Calculated properties

1. Sn5Se5S [C2/m, No. 12]: WC D(E) averaged from about 0.4 eV below to about 0.4 eV above EF 0.422 states/eV per atom
2. B2 PdMn: DFT-LDA D(E) averaged from about 0.4 eV below to about 0.4 eV above EF 0.737 states/eV per atom, largest local magnetic moment (spin contribution) 3.594 Bohr magnetons; vs expt.: PdMn (CuAuI type, P4/mmm): ordered moment 4.4 μB (for Mn, 298 K, neutron diffraction)
3. MnFePt2Ni4 [Pmm2], neutral Mn vacancy, 32-atom cell: r2SCAN meta-GGA D(E) averaged from about 0.4 eV below to about 0.4 eV above EF 0.586 states/eV per atom, near-EF spin polarization -40.28 %, cell spin magnetic moment 38.54 Bohr magnetons, largest local magnetic moment (spin contribution) 3.881 Bohr magnetons
4. VGe2 [P6222, No. 180]: OFR2 D(E) averaged from about 0.4 eV below to about 0.4 eV above EF 0.516 states/eV per atom
5. Sn7Ge4Si3 [Cm, No. 8]: vdW-DF3-opt2 D(E) averaged from about 0.4 eV below to about 0.4 eV above EF 0.123 states/eV per atom
6. L21 Co2MnSi, cobalt-site indium, 12.5% In: TASK D(E) averaged from about 0.4 eV below to about 0.4 eV above EF 0.282 states/eV per atom, near-EF spin polarization 30.61 %, cell spin magnetic moment 21.76 Bohr magnetons, largest local magnetic moment (spin contribution) 3.578 Bohr magnetons
7. Li2CdGe [Fm-3m], neutral Li vacancy, 32-atom cell: r2SCAN meta-GGA D(E) averaged from about 0.4 eV below to about 0.4 eV above EF 0.283 states/eV per atom
8. NiLaSb2 [P4/nmm, No. 129]: MN12-SX D(E) averaged from about 0.4 eV below to about 0.4 eV above EF 0.407 states/eV per atom
9. Zr3Hf3C2N4 [P3m1, No. 156], carbon-site phosphorus (next to 6 Zr), 1 in 6: DFT-LDA D(E) averaged from about 0.4 eV below to about 0.4 eV above EF 0.278 states/eV per atom
10. Ta4B3Sn [P63/mmc, No. 194], neutral tin on the tantalum site (6-fold site), 48-atom cell: r2SCAN+SOC D(E) averaged from about 0.4 eV below to about 0.4 eV above EF 0.253 states/eV per atom
11. Au2NiMg4 [R-3m, No. 166], neutral gold on the magnesium site (7-fold site), 28-atom cell: TASK D(E) averaged from about 0.4 eV below to about 0.4 eV above EF 0.319 states/eV per atom
12. ZrSi [C2/c]: DFT (PBEsol) D(E) averaged from about 0.4 eV below to about 0.4 eV above EF 0.342 states/eV per atom